## amorphous Al₂O₃ surface with an OH density of 7.2 nm⁻², reaction [C2H3O2]* + MoOCl4 → Cl* + [C2H3O2]MoOCl3* at a full inhibitor layer of acetic acid (bound by AcOH + OH* → C2H3O2* + H2O; 5.4 per nm²), less one molecule per cell,, in-plane cell area 1.11 nm², pressure of the gas 10 Pa
transition-state theory on HSE06-D3(BJ)//r2SCAN+rVV10 results
remark: not checked against measurements; one patch of a glass that a learned potential made; the reference layer relaxed to a lower form; the slab has a lower form; with estimated vibrations
log10 of the rate constant of the reaction from the adsorbed state in s⁻¹ (400 °C): -3.8

## AlH(CH₃)₂Cl(ads) → Al(CH₃)₂Cl(ads) + H(ads) on Al₃Sc(111) with mixed Al/Sc termination
rev-vdW-DF2 results
remark: this method missed its lab check
activation barrier from the adsorbed reactant: 0.10 eV

## non-crystalline In-Ga oxide of metal composition In:Ga = 3:1, O atom (bonded to 3 In at 2.14 to 2.18 Å), defect-free, melt-quenched sample 2
LAK on r2SCAN geometries results
remark: such values missed their lab check; a learned potential made the glass; the sign means little, as η is near 1
quadrupole coupling C_Q of ¹⁷O: -3.46 MHz

## H₂ adsorbed on hydroxylated β-Ga₂O₃(010) with 5.8 terminal OH and 5.8 bridging OH per nm², coverage 0.73 × 10¹⁴ cm⁻², molecular state
r2SCAN+rVV10 results
shortest nonbonded distance from adsorbate H to surface Ga: 2.72 Å
largest change in H-H bond length on adsorption: 0.007 Å

## diamond cubic Si (space group Fd-3m), Au on Si's site next to interstitial C, charge 0, spin 3/2, about Cs symmetry, nucleus: Si with 1 C at 1.83 Å, 3 Si at 2.32 to 2.50 Å and 1 Au at 2.48 Å, 1.83 Å from the atom with the most spin
DD-PBE0 on HSE06 geometries results
remark: a state with opposed spins is lower; the ground state is unsure
net spin on the atom (in its Voronoi cell): 0.146 electrons

## W5Si3 (space group I4/mcm), Si vacancy, the 4a Si site
PBEsol + defect scattering theory results
remark: not checked against measurements; spin-orbit coupling would change it
residual resistivity in the dilute limit (averaged over directions): 16.1 μΩ cm per at.%

## gas-phase dissociative electron attachment e⁻ + HfCp(OH)3 → Hf(OH)3⁻ + Cp
B2GP-PLYP-D3(BJ)//ωB97X-D3(BJ) results
remark: not checked against measurements
thermochemical threshold energy at 0 K: 3.79 eV

## oxidation of the Ge–Ge bond in the Ge model cluster GeH(GeH₃)₂-GeH₃ by aqueous H₂O₂, concerted oxidation with 3 additional explicit waters, etchant concentration 1 mol L⁻¹
ωB97M-V/SMD//B3LYP-D4 results
remark: this method missed its lab check
electronic energy of the reactant complex relative to the separated reactants: -26.4 kJ/mol
electronic energy of the product complex relative to the separated reactants: -377.2 kJ/mol

## H atom adsorbed on the surface of a freestanding 1T-SnSe₂ monolayer
rev-vdW-DF2 results
remark: depends on the cell's size; not checked against measurements
formation energy when neutral (from H2 gas): 0.44 eV

## *MoO(CH₂CHCHCH₂) → *Mo(CH₂CHCHCH₂) + *O over Mo(110)
harmonic transition-state theory on optB88-vdW//rev-vdW-DF2 results
remark: the same calculation in rev-vdW-DF2 missed its lab check on barriers; no saddle was found on the path
log10 of the backward rate constant in s⁻¹ (300 °C, per site at unit coverages): 7.3

## a-InGaZnO₄ cooled at a rate of 270 × 10¹² K/s, Zn atom (bonded to 4 O; 3.01 Å from the defect) at an O vacancy holding one H (charge +1; as H on metal; the missing O was bonded to 1 In and 2 Zn; nearest metals Zn at 1.8 Å, In at 2.2 Å, Zn at 2.3 Å, In at 2.8 Å and Ga at 3.1 Å)
r²SCAN results
remark: not checked against measurements; a learned potential made the glass; includes a lasting rearrangement of the glass; without the cell's charged background, about 0.2 eV higher per unit of positive charge; with the core hole its sign may differ
initial-state Zn 1s binding-energy shift (relative to its element's mean in the defect-free film): -0.02 eV
initial-state Zn 1s binding-energy shift (relative to the same atom without the defect): 0.20 eV

## bare W(110) versus amorphous Si₃N₄ with 4.3 NH₂ and 4.3 NH per nm², initial uptake of Hf(NO3)4 after the inhibitor aniline (100 Pa; a full layer wherever it stays), under 10 Pa of precursor
transition-state theory on rev-vdW-DF2//r2SCAN+rVV10 (no better than guessing on published processes) results
remark: this method missed its lab check on sticking probabilities; first steps on ideal surfaces, not a film's selectivity; one patch of a glass that a learned potential made; the limits are for a further step that takes 1 s or no time; the slab has a lower form; this approach missed its lab check on selectivity; uptake on Si3N4 may be too high; uptake on W(110) is rough
lower limit of log10 of the uptake rate on W(110) over that on Si3N4 (150 °C): 0.0
upper limit of log10 of the uptake rate on W(110) over that on Si3N4 (150 °C): 1.6

## chlorinated monoclinic HfO₂(-111) (2.3 terminal + 6.9 bridging Cl nm⁻²), etch step *HfCl2 + *O + HF(g) + HF(g) → *HfCl2-F + *O-H + HF(g) (HF splitting its H-F bond over HfCl2 and O, with a second HF as the proton's relay), at a site where one Hf atom starts bonded to O at 1.98, O at 2.03, O at 2.06, O at 2.17, O at 2.31, Cl at 2.42, Cl at 2.73 Å, 1.31 nm² cell
transition-state theory on ωB97M-V//r2SCAN+rVV10 results
remark: not checked against measurements; a higher saddle may lie on the way; includes the strain of a crowded layer
log10 of the rate constant of crossing the barrier in s⁻¹ (from the adsorbed state, 25 °C): -11.5
log10 of the rate constant of crossing the barrier in s⁻¹ (from the adsorbed state, 250 °C): -2.2
log10 of the rate constant of crossing the barrier in s⁻¹ (from the adsorbed state, 600 °C): 2.7

## NiAl (space group Pm-3m), vacancy-assisted Ge migration, substitutional on the Al site, paired with V_Al
r²SCAN results
Bader charge of Ge (at the transition state): -0.08 e
magnetic moment of Ge (at the transition state): 0.0 μB
relaxation volume (at the transition state): 0.3 Å³
shortest Ge-Ni distance (at the transition state): 2.41 Å
shortest Ge-Al distance (at the transition state): 2.87 Å

## gaseous Al(PH3), name: (phosphine)aluminium
ωB97M-V//ωB97X-D3(BJ) results
Al 3p share of the extra electron's orbital in the relaxed anion: 78 %
H 1s share of the extra electron's orbital in the relaxed anion: 11 %
P 3p share of the extra electron's orbital in the relaxed anion: 7 %
share of the extra electron's orbital in the relaxed anion that lies outside the free atoms' occupied shells: 4 %
root-mean-square radius of the extra electron's orbital in the relaxed anion: 2.5 Å

## gaseous Si(CH3)3(OCH(CH2N(CH3)2)(CH3))
PBE0-D3(BJ) results
dipole moment: 1.58 D
HOMO energy: -6.34 eV
theoretical HOMO-LUMO gap: 6.09 eV
zero-point energy: 744.0 kJ/mol
standard entropy at 298 K: 523 J/(mol K)

## gaseous Pt(CO)2(CNMe), name: dicarbonyl(methyl isocyanide)platinum
binary-encounter-Bethe (BEB) theory on Hartree-Fock orbitals with an ωB97M-V threshold results
remark: not checked against measurements; Hartree-Fock's electronic state may differ from DFT's
total electron-impact ionization cross section at 70 eV: 17.4 Å²
total electron-impact ionization cross section at 100 eV: 17.4 Å²
total electron-impact ionization cross section at 200 eV: 14.5 Å²
total electron-impact ionization cross section at 500 eV: 8.81 Å²
total electron-impact ionization cross section at 1000 eV: 5.43 Å²

## reaction Ni(tmeda)Cl2(g) + 3 SiH3N(CH3)2(g) → NiSi2(s) + tmeda(g) + 3 HN(CH3)2(g) + SiCl2(g) + 3 H2(g), tmeda: tetramethylethylenediamine
CCSD(T) with measured sublimation enthalpies and rev-vdW-DF2's formation energy of the solid results
reaction enthalpy at 298 K: 0.90 eV

## rutile TiO2 (space group P42/mnm), interstitial Cu
DD-RSH-CAM results
remark: a lower state may be missing; less sure for a partly filled d or f shell; this method missed its lab check
transition level above valence band (+3/+2): 0.97 eV
transition level below conduction band (+3/+2): 3.10 eV
transition level above valence band (+2/0): 3.67 eV
transition level below conduction band (+2/0): 0.41 eV

## gaseous SnOCl, name: chlorooxotin
binary-encounter-Bethe (BEB) theory on Hartree-Fock orbitals with an ωB97M-V threshold results
remark: not checked against measurements
total electron-impact ionization cross section at 12 eV: 0.253 Å²
total electron-impact ionization cross section at 15 eV: 1.27 Å²
total electron-impact ionization cross section at 20 eV: 3.23 Å²
total electron-impact ionization cross section at 30 eV: 5.75 Å²
total electron-impact ionization cross section at 50 eV: 7.67 Å²
total electron-impact ionization cross section at 70 eV: 8.00 Å²

## Ta2C (space group P-3m1)
r²SCAN results
mean Bader charge of Ta: 1.00 e
mean Bader charge of C: -2.01 e

## m-ZrO₂ (-111) slab in vacuum (P21/c, 6 cation layers), bare, doped with 1 Al for Zr and 1 interstitial H per 44 Å² cell, dopants in the middle layers
PBEsol on r2SCAN+rVV10 geometries results
remark: not checked against measurements
solution energy (taking up corundum and H2O and giving off monoclinic ZrO2): 1.055 eV per Al
magnitude of the change on doping in the vacuum-level step: 0.20 eV

## SiCl₂I(ads) → SiClI(ads) + Cl(ads) on Si-terminated tetragonal WSi₂(112)
harmonic transition-state theory on r2SCAN+rVV10//rev-vdW-DF2 results
remark: the same calculation in rev-vdW-DF2 missed its lab check on barriers; the saddle has no imaginary mode on a rigid slab
log10 of the forward rate constant in s⁻¹ (200 °C): 11.2
log10 of the forward rate constant in s⁻¹ (300 °C): 11.4
log10 of the forward rate constant in s⁻¹ (400 °C): 11.6
log10 of the backward rate constant in s⁻¹ (300 °C, per site at unit coverages): 6.7

## 2H-WS2 (space group P63/mmc), interstitial Ti
r2SCAN+rVV10 with HSE06 band edges results
remark: a lower state may be missing
zero phonon line (hole capture at charge +1): 0.89 eV
relaxation energy (hole capture at charge +1): 0.08 eV
mean phonon energy (hole capture at charge +1): 33 meV
lower bound on the Huang Rhys factor (hole capture at charge +1): 2.4
classical barrier to nonradiative capture (hole capture at charge +1): 2.03 eV
emission width at 300 K (hole capture at charge +1): 0.16 eV